r2SCAN gives TaCu3Zn2 (P4/mmm) an average Bader volume of Ta of 15.2 Å3, an average Bader volume of Cu of 13.2 Å3 and an average Bader volume of Zn of 12.3 Å3. r2SCAN gives In$_4$AuBa (No. 63) an average Bader volume of Ba of 27.2 Å3, an average Bader volume of Au of 27.1 Å3 and an average Bader volume of In of 26.8 Å3. r2SCAN+rVV10 predicts that CsZnAmTe3 (Cmcm) has an average Bader volume of Cs of 39.3 Å3, an average Bader volume of Zn of 16.7 Å3, an average Bader volume of Am of 22.6 Å3 and an average Bader volume of Te of 47.0 Å3. r2SCAN gives AlLuO$_3$ (No. 194) an average Bader volume of Lu of 11.2 Å3, an average Bader volume of Al of 3.7 Å3 and an average Bader volume of O of 13.9 Å3. r2SCAN+rVV10 predicts that FrCuNpSe3 (Cmcm) has an average Bader volume of Fr of 41.1 Å3, an average Bader volume of Cu of 14.7 Å3, an average Bader volume of Np of 19.9 Å3 and an average Bader volume of Se of 33.8 Å3. r2SCAN gives MgCrTiS4 (Imma) an average Bader volume of Mg of 6.4 Å3, an average Bader volume of Cr of 10.0 Å3, an average Bader volume of Ti of 9.7 Å3 and an average Bader volume of S of 27.5 Å3. r2SCAN gives Mg$_3$Gd$_5$ (No. 123) an average Bader volume of Gd of 30.2 Å3 and an average Bader volume of Mg of 29.2 Å3. r2SCAN predicts that U$_2$SrS$_5$ (No. 14) has an average Bader volume of Sr of 18.4 Å3, an average Bader volume of U of 19.0 Å3 and an average Bader volume of S of 25.5 Å3. r2SCAN gives Zn$_5$CuY$_6$ (No. 65) an average Bader volume of Y of 17.4 Å3, an average Bader volume of Cu of 26.7 Å3 and an average Bader volume of Zn of 27.4 Å3. r2SCAN gives Ni$_{21}$Ca$_2$B$_6$ (No. 225) an average Bader volume of Ca of 10.6 Å3, an average Bader volume of Ni of 10.9 Å3 and an average Bader volume of B of 7.3 Å3. r2SCAN predicts that USc$_2$Ra$_3$O$_9$ (No. 164) has an average Bader volume of Ra of 25.2 Å3, an average Bader volume of Sc of 8.6 Å3, an average Bader volume of U of 13.7 Å3 and an average Bader volume of O of 13.9 Å3. r2SCAN+rVV10 gives C19H17BrO2 (P21) an average Bader volume of C of 10.3 Å3, an average Bader volume of H of 6.7 Å3, an average Bader volume of O of 16.4 Å3 and an average Bader volume of Br of 37.0 Å3. r2SCAN predicts that CuPdSb$_2$ (No. 164) has an average Bader volume of Pd of 18.5 Å3, an average Bader volume of Cu of 13.5 Å3 and an average Bader volume of Sb of 24.1 Å3. r2SCAN+U+rVV10 predicts that CrBr2·2H2O (C2/m) has an average Bader volume of Cr of 11.5 Å3, an average Bader volume of O of 17.5 Å3, an average Bader volume of H of 2.1 Å3 and an average Bader volume of Br of 35.3 Å3. r2SCAN+U gives Pd$_2$CoF$_9$ (No. 5) an average Bader volume of Co of 9.7 Å3, an average Bader volume of Pd of 11.2 Å3 and an average Bader volume of F of 13.1 Å3. r2SCAN predicts that PbPtCa (No. 62) has an average Bader volume of Ca of 14.1 Å3, an average Bader volume of Pt of 30.3 Å3 and an average Bader volume of Pb of 26.3 Å3. r2SCAN+rVV10 predicts that YLaCa$_2$Te$_4$ (No. 10) has an average Bader volume of Ca of 14.6 Å3, an average Bader volume of La of 24.3 Å3, an average Bader volume of Y of 17.9 Å3 and an average Bader volume of Te of 44.9 Å3. r2SCAN+U gives CrFeCu$_2$O$_4$ (No. 164) an average Bader volume of Cu of 14.5 Å3, an average Bader volume of Fe of 7.5 Å3, an average Bader volume of Cr of 7.8 Å3 and an average Bader volume of O of 11.3 Å3. r2SCAN predicts that AgPtPd$_2$Mg$_4$ (No. 166) has an average Bader volume of Mg of 5.5 Å3, an average Bader volume of Pd of 25.9 Å3, an average Bader volume of Pt of 30.1 Å3 and an average Bader volume of Ag of 25.3 Å3. r2SCAN predicts that GaPtSi (No. 129) has an average Bader volume of Pt of 24.1 Å3, an average Bader volume of Ga of 14.5 Å3 and an average Bader volume of Si of 11.3 Å3. r2SCAN+rVV10 predicts that Na3PaU2Se6 (C2/m) has an average Bader volume of Na of 9.4 Å3, an average Bader volume of Pa of 22.3 Å3, an average Bader volume of U of 22.6 Å3 and an average Bader volume of Se of 35.9 Å3. r2SCAN predicts that Ti3Nb3Ge2 (R32) has an average Bader volume of Ti of 11.6 Å3, an average Bader volume of Nb of 18.3 Å3 and an average Bader volume of Ge of 21.2 Å3. r2SCAN+U+rVV10 predicts that Ti$_3$TeCl$_7$ (No. 156) has an average Bader volume of Ti of 10.0 Å3, an average Bader volume of Te of 39.9 Å3 and an average Bader volume of Cl of 29.9 Å3. r2SCAN+U+rVV10 predicts that Co$_2$CaKCl$_8$ (No. 2) has an average Bader volume of K of 23.5 Å3, an average Bader volume of Ca of 13.2 Å3, an average Bader volume of Co of 12.1 Å3 and an average Bader volume of Cl of 31.4 Å3.